| formula | case | theory | remark | standard reduction potential vs. SHE [V] |
|---|---|---|---|---|
| aqueous half-reaction [VO(OH)(H2O)4]²⁺ + e⁻ ⇌ [VO(OH)(H2O)4]⁺ | - | PBE0-D3(BJ)/SMD//B3LYP-D4 with no outer waters and a literature proton hydration energy | the same calculation in ωB97M-V/SMD missed its lab check; the method's mean absolute error on like measurements is 0.38 V | 1.63 |
| aqueous half-reaction [Mn(OH)(H2O)5]²⁺ + e⁻ ⇌ [Mn(OH)(H2O)5]⁺ | - | r2SCAN-D4/SMD//B3LYP-D4 with 12 explicit outer waters | the method's mean absolute error on like measurements is 0.30 V; a structure keeps a stray imaginary mode | 0.46 |
| reduction half-reaction [Co(C2H6O7P2)(H2O)4]⁺ + e⁻ → [Co(C2H6O7P2)(H2O)4] in water | ligand, in any protonation state: 1-hydroxyethane-1,1-diphosphonate | PBE0-D3(BJ)/SMD//B3LYP-D4 with no outer waters and a literature proton hydration energy | the same calculation in ωB97M-V/SMD missed its lab check; the method's mean absolute error on like measurements is 0.38 V | 2.08 |
| the aqueous half-reaction [MoO2(H2O)4]²⁺ + e⁻ ⇌ [MoO(OH)2(H2O)3]⁺ | - | PBE0-D3(BJ)/SMD//B3LYP-D4 with 12 explicit outer waters | the method's mean absolute error on like measurements is 0.19 V | 0.41 |
| the aqueous half-reaction [Ir(OH)3(H2O)3]⁺ + e⁻ ⇌ [Ir(OH)3(H2O)3] | - | r2SCAN-D4/SMD//B3LYP-D4 with no outer waters and a literature proton hydration energy | the same calculation in ωB97M-V/SMD missed its lab check; the method's mean absolute error on like measurements is 0.26 V | 0.14 |
| the aqueous half-reaction [VO(H2O)5]²⁺ + e⁻ ⇌ [V(OH)2(H2O)4]⁺ | - | ωB97M-V/SMD//B3LYP-D4 with 12 explicit outer waters | the method's mean absolute error on like measurements is 0.19 V; a structure keeps a stray imaginary mode | 0.44 |
| aqueous half-reaction [Cu(C5H7O2)(H2O)4]⁺ + e⁻ ⇌ [Cu(C5H7O2)(H2O)] + 3 H2O | ligand, in any protonation state: acetylacetonate | ωB97M-V/C-PCM//B3LYP-D4 with no outer waters and a literature proton hydration energy | the same calculation in ωB97M-V/SMD missed its lab check | 0.21 |
| aqueous half-reaction [Cu(C3H4N2)2(H2O)4]²⁺ + e⁻ ⇌ [Cu(C3H4N2)2]⁺ + 4 H2O | ligand, in any protonation state: pyrazole | PBE0-D3(BJ)/SMD//B3LYP-D4 with no outer waters and a literature proton hydration energy | the same calculation in ωB97M-V/SMD missed its lab check; the method's mean absolute error on like measurements is 0.38 V | 0.79 |
| aqueous half-reaction [Ce(H2PO4)(H2O)8]³⁺ + e⁻ ⇌ [Ce(H2PO4)(H2O)7]²⁺ + H2O | ligand, in any protonation state: phosphate | PBE0-D3(BJ)/SMD//B3LYP-D4 with no outer waters and a literature proton hydration energy | the same calculation in ωB97M-V/SMD missed its lab check; the method's mean absolute error on like measurements is 0.38 V | 2.43 |
| electrochemical reduction of [Sb(OH)4(H2O)2]⁺(aq) by 2 e⁻ to give [Sb(OH)4]⁻(aq) with loss of 2 H2O | - | ωB97M-V/SMD//B3LYP-D4 with no outer waters and a literature proton hydration energy | this method missed its lab check; the method's mean absolute error on like measurements is 0.49 V | 0.56 |
| aqueous half-reaction [Co(C6H5N3)(H2O)5]³⁺ + e⁻ ⇌ [Co(C6H5N3)(H2O)5]²⁺ | ligand, in any protonation state: benzotriazole | LC-ωPBE-D3(BJ)/SMD//B3LYP-D4 with no outer waters and a literature proton hydration energy | the same calculation in ωB97M-V/SMD missed its lab check; the method's mean absolute error on like measurements is 0.44 V | 2.41 |
| the aqueous half-reaction [AsO3(OH)]²⁻ + 2 H⁺ + 2 e⁻ ⇌ [AsO2(OH)]²⁻ + H2O | - | ωB97M-V/SMD//B3LYP-D4 with no outer waters | this method missed its lab check; the method's mean absolute error on like measurements is 0.49 V | 0.05 |
| aqueous half-reaction [Au(C2O4)(H2O)2]⁺ + 2 e⁻ ⇌ [Au(C2O4)(H2O)]⁻ + H2O | ligand, in any protonation state: oxalate | PBE0-D3(BJ)/SMD//B3LYP-D4 with 12 explicit outer waters | the method's mean absolute error on like measurements is 0.19 V | 1.18 |
| aqueous half-reaction [MoOCl2(OH)(H2O)2] + H⁺ + e⁻ ⇌ [MoOCl2(H2O)3] | - | LC-ωPBE-D3(BJ)/SMD//B3LYP-D4 with no outer waters | the same calculation in ωB97M-V/SMD missed its lab check; the method's mean absolute error on like measurements is 0.44 V | -0.05 |
| aqueous half-reaction [Co(H2O2)(O2)(H2O)4]⁺ + e⁻ ⇌ [Co(HO2)2(H2O)3] + H2O | ligand, in any protonation state: peroxide | r2SCAN-D4/SMD//B3LYP-D4 with 12 explicit outer waters | the method's mean absolute error on like measurements is 0.30 V; a ligand is largely a radical, so the oxidation state is only formal | 0.61 |
| the aqueous half-reaction [TiCl(H2O)5]³⁺ + e⁻ ⇌ [TiCl(H2O)5]²⁺ | - | r2SCAN-D4/SMD//B3LYP-D4 with 12 explicit outer waters | the method's mean absolute error on like measurements is 0.30 V | -0.03 |
| aqueous half-reaction [MoOF4(HF)] + e⁻ ⇌ [MoF5(OH)]⁻ | - | r2SCAN-D4/SMD//B3LYP-D4 with no outer waters and a literature proton hydration energy | the same calculation in ωB97M-V/SMD missed its lab check; the method's mean absolute error on like measurements is 0.26 V | 0.50 |
| aqueous half-reaction [CuBr(H2O)4]⁺ + e⁻ ⇌ [CuBr(H2O)3] + H2O | - | ωB97M-V/SMD//B3LYP-D4 with 12 explicit outer waters | the method's mean absolute error on like measurements is 0.19 V | 0.41 |
| aqueous half-reaction [SnCl4(OH)2]²⁻ + 2 H⁺ + 2 e⁻ ⇌ [SnCl4]²⁻ + 2 H2O | - | LC-ωPBE-D3(BJ)/SMD//B3LYP-D4 with no outer waters | the same calculation in ωB97M-V/SMD missed its lab check; the method's mean absolute error on like measurements is 0.44 V | 0.17 |
| aqueous half-reaction [Pt(OH)3(H2O)3]⁺ + 2 H⁺ + 2 e⁻ ⇌ [Pt(OH)(H2O)3]⁺ + 2 H2O | - | DLPNO-CCSD(T)/CBS//B3LYP-D4 plus ωB97M-V/SMD solvation with no outer waters | the same calculation in ωB97M-V/SMD missed its lab check; the method's mean absolute error on like measurements is 0.29 V | 1.05 |
| aqueous half-reaction [AsO(OH)3] + 2 e⁻ ⇌ [AsO2(OH)]²⁻ + H2O | - | PBE0-D3(BJ)/SMD//B3LYP-D4 with 12 explicit outer waters | the method's mean absolute error on like measurements is 0.19 V | -0.17 |
| aqueous half-reaction [IrCl(H2O)5]³⁺ + e⁻ ⇌ [IrCl(H2O)5]²⁺ | - | ωB97M-V/C-PCM//B3LYP-D4 with no outer waters and a literature proton hydration energy | the same calculation in ωB97M-V/SMD missed its lab check; a structure keeps a stray imaginary mode | 3.86 |